Calculated properties

When orthorhombic MgCo6Ga5 in Immm, no. 71 is calculated with r²SCAN, the largest spin moment within a sphere is 0.88 μB.
We ran r²SCAN on monoclinic Ca2Mn2Ge2N in C2/m, no. 12 and found that its largest spin moment within a sphere is 2.97 μB.
We ran r2SCAN+U on monoclinic AgFe2F8 in C2/m, no. 12 and found that its largest spin moment within a sphere is 4.03 μB.
We ran r²SCAN on tetragonal LaY3Mn4Si4 in P4mm, no. 99 and found that its largest spin moment within a sphere is 3.61 μB and its best other order less best altermagnet is -0.7 meV per magnetic atom.
When monoclinic strontium cobaltite (SrCoO3) in C2/c, no. 15 is calculated with r2SCAN+U, the largest spin moment within a sphere is 0.92 μB and the best other order less best altermagnet is -1.5 meV per magnetic atom. In the lab, SrCoO3 (cubic perovskite, Pm-3m) shows an ordered moment of 2.5 μB (single crystal, for Co, high-pressure synthesis).
When orthorhombic La3Fe2Ga9 in Immm, no. 71 is calculated with r²SCAN, the largest spin moment within a sphere is 2.68 μB.
We ran r2SCAN+U on cubic Mg3MnO4 in Pm-3m, no. 221 and found that its largest spin moment within a sphere is 4.15 μB.
We ran r²SCAN on monoclinic Pd2VTe4 in C2/m, no. 12 and found that its largest spin moment within a sphere is 2.04 μB.